DFT results

In2GaAlP4 (space group No. 6), uniaxial [010] strain of -2% by DD-PBE0 -> calculated smallest direct gap 1.602 eV
Ir6Zn3ZrAl2 (space group No. 71), +1.5% isotropic strain within the (100) plane by DFT (r2SCAN) -> calculated band gap 0.00 eV
rutile MgF2, +1.5% [001]/[110] shear strain by DFT (PBEsol) -> energy relative to the unstrained cell 0.407 meV/atom, shear stress 0.795 GPa
CdGaAlSTe2Se (space group No. 1) by TM -> mean electron effective mass 0.24 m_e
TaNbMo8 (space group Cmmm), +1% biaxial strain in the (001) plane by DFT (PBEsol) -> lowest optical phonon at the zone centre (negative if imaginary) 109.2 cm⁻¹
BaCa8As5P (space group No. 1) by hybrid DFT (HSE06) (remark: doubtful: it includes the strain energy of another functional's geometry) -> energy of mixing from BaCa8As6 and BaCa8P6 in the R-3 structure 1.083 meV/atom
CaAg3Ge (space group No. 99) by DFT (PBEsol) -> formation energy -0.21 eV/atom
tetragonal scheelite BiVO4, -1% isotropic strain within the (001) plane by evGW@r2SCAN -> calculated smallest direct gap 4.155 eV